Calculated properties

hexagonal La2O3 [P-3m1], interstitial H next to interstitial H, charge -1, spin 1/2, about C2 symmetry, nucleus: La with 7 O at 2.35 to 2.74 Å, 4.8 Å from the atom with the most spin, mean of 2 alike by PBEsol on HSE06 geometries (remark: this charge is never the stable one) -> Voronoi atomic spin population ρ 0.005 electrons
amorphous SiO2 with 4.1 OH per nm², reaction O-H* + BCl3 → O-BCl2* + HCl, 1.45 nm² cell, gas at 10 Pa by transition-state theory on optB88-vdW//r2SCAN+rVV10 (remark: r2SCAN+rVV10 missed its lab check on sticking probabilities; one patch of a glass that a learned potential made; the slab has a lower form) -> lg(r_net / s⁻¹) per site, competing pathways excluded, T = 150 °C 4.4, lg(r_net / s⁻¹) per site, competing pathways excluded, T = 250 °C 4.1, lg(r_net / s⁻¹) per site, competing pathways excluded, T = 350 °C 3.7, lg(r_net / s⁻¹) per site, competing pathways excluded, T = 450 °C 3.3
gas-phase reaction PdF2 → PdF + F by ωB97M-V//PBE0-D3(BJ) (remark: not checked against measurements; spin-orbit coupling is treated only roughly; a ground state's spin is unsure) -> BDE at 298 K 281.6 kJ mol⁻¹, ΔG (298 K, 1 bar) 242 kJ mol⁻¹, ΔG (500 K, 1 bar) 215 kJ mol⁻¹, ΔG (700 K, 1 bar) 189 kJ mol⁻¹
clean W(110), reaction HfCp(NMe2)3 → C11H22HfN3* + H* (by C-H scission; HfCp(NMe2)3 = (cyclopentadienyl)tris(dimethylamido)hafnium) at a full inhibitor layer of trimethoxy(propyl)silane (bound by Si(nPr)(OMe)3 → SiC5H13O2* + CH2O* + ½ H2; 2.0 per nm²), 1.48 nm² cell by optB88-vdW//r2SCAN+rVV10 (remark: not checked against measurements; the inhibitors move aside, over an unknown barrier) -> apparent activation energy relative to the separated reactants 0.65 eV, E_a from the adsorbed state 1.81 eV, shift of the transition-state energy by the inhibitor, inhibited less uninhibited surface, each at its best site 3.17 eV
a free-standing (111) film of 5 cation layers cut from polar orthorhombic (Pca21) HfO2, polar axis c, at -1.5% biaxial strain, bare by one-shot HSE06 on r2SCAN+rVV10 orbitals and geometries (remark: this method missed its lab check; the k-mesh can miss a band edge) -> ionization energy from the bulk VBM at the positive polar surface 7.02 eV, ionization energy from the bulk VBM at the negative polar surface 9.47 eV
the aqueous cleavage of the Si-Si bond of SiH2-SiH2 in the ring SiH2(SiH2)4 (a cluster model of amorphous silicon) by F⁻, 3 further explicit waters, etchant at 1 mol/L, associative path by r2SCAN-D4/SMD//B3LYP-D4 (remark: this method missed its lab check; no saddle was found, so a constrained structure stands in for it; in ωB97M-V/SMD it lies below a neighboring minimum, so is no barrier from that side) -> G(TS2) − G(separated reactants) for the Si–Si bond-breaking step at 25 °C 75.1 kJ mol⁻¹, Gibbs free energy of TS3 (Si-O bond formation) relative to the separated reactants at 25 °C 75.3 kJ mol⁻¹
indium phosphide (InP), H interstitial, in its lowest form at each charge by DD-r2SCAN -> lowest principal value of the force dipole tensor at defect charge q = -1, Fermi level at the top of the valence band (positive when it dilates the crystal) -0.7 eV, middle eigenvalue of the elastic dipole tensor, charge state -1, E_F at the valence band maximum (positive for lattice expansion) 1.1 eV, largest eigenvalue of the defect force-dipole tensor at charge -1, with the Fermi level at the valence band edge (positive when the defect expands the lattice) 1.1 eV
non-crystalline In–Ga–Zn oxide with [In]:[Ga]:[Zn] = 1:2:1, O atom (of a hydroxyl; neighbours Ga at 1.85 Å (which has 4 O), In at 2.11 Å (6 O); H at 1.003 Å; 1.0 Å from the defect) at interstitial H (charge +1; as a hydroxyl; nearest metals Ga at 2.5 Å, Ga at 2.5 Å, In at 2.6 Å, Ga at 2.9 Å and Ga at 3.3 Å) by LAK ΔSCF on r2SCAN geometries (remark: a learned potential made the glass; without the cell's charged background, about 0.2 eV higher per unit of positive charge) -> O 1s chemical shift in binding energy, referenced to the average of all O sites in the defect-free film 1.09 eV
elementary step H2* → 2H* on Mo(110) in the presence of 2.9 (CH3)3CN* per nm², 1.75 nm² cell by harmonic transition-state theory on RPBE//rev-vdW-DF2 -> log10 k_b (s⁻¹ per site, unit coverages) at 300 °C 3.7, log10 of the unblocked reaction probability per gas-surface encounter at 300 °C (no blocking by the layer) -1.1
amorphous Al2O3 on an amorphous In3GaZn2O8 substrate, O atom (bonded to 3 Al at 1.77 to 2.09 Å; 0.4 Å into the amorphous Al2O3 from the interface) in a stack by PBEsol ΔSCF on HSE06 geometries (remark: atoms' shifts narrowly missed their lab check; one small model of the interface; includes this model's interface dipole) -> O 1s core-level shift with respect to the mean binding energy in the a-In3GaZn2O8 interior 0.85 eV, initial-state contribution to the O 1s core-level shift relative to the mean line inside the amorphous In3GaZn2O8 -0.26 eV, final-state screening component of the O 1s XPS shift from the mean line in the bulk-like region of the amorphous In3GaZn2O8 1.11 eV
nickel monosilicide (NiSi) [Pnma, orthorhombic], Na interstitial by optB86b-vdW on r2SCAN geometries (remark: not checked against measurements; it pushes an atom of Ni off its site) -> solution energy of Na relative to bulk Na 3.88 eV
underdense amorphous InGaZnO4 of density 5.53 g/cm³, O atom (bonded to 2 In and 1 Ga; to 2 In and 2 Ga without the defect; 3.15 Å from the defect) at interstitial H (charge +1; as a hydroxyl; nearest metals Zn at 2.5 Å, Ga at 2.5 Å, Zn at 2.5 Å, Ga at 2.7 Å and Zn at 3.0 Å) by r2SCAN (remark: not checked against measurements; a learned potential made the glass; without the cell's charged background, about 0.2 eV higher per unit of positive charge; with the core hole its sign may differ) -> initial-state O 1s binding energy relative to the average for oxygen in the defect-free film 0.38 eV, ΔE_B(O 1s, initial state) with respect to the same site in the defect-free cell 0.05 eV